Computed values

HSE06 gives a (11-20)-oriented surface of Bi$_2$Hf$_3$P$_2$Ti (space group P3m1, trigonal) (slab thickness = 5.6 Å) (remark: doubtful) a calculated energy gap of 0.21 eV. r2SCAN+D3(BJ) predicts that a (11-20)-oriented surface of LuO$_3$Y (space group R3c, rhombohedral) (slab thickness = 5.7 Å) has a calculated energy gap of 3.98 eV. HSE06 predicts that a (11-20)-oriented surface of AsMnRh (space group P6$_3$mc, hexagonal) (slab thickness = 4.0 Å) has a calculated energy gap of 0.00 eV. rVV10 predicts that a freestanding sheet of S$_4$SnW (space group Pmmn, orthorhombic) (thickness 1 layer) has a calculated energy gap of 0.00 eV.